Computed values

1. orthorhombic Bi3InTe6 (Cmc21): revTPSS (remark: doubtful: it includes the strain energy of another functional's geometry) formation energy from the elements -0.2 eV/atom
2. kusachiite (copper bismuthate): LDA (remark: not the ground state; doubtful: it includes the strain energy of another functional's geometry) formation energy from the elements -1.1 eV/atom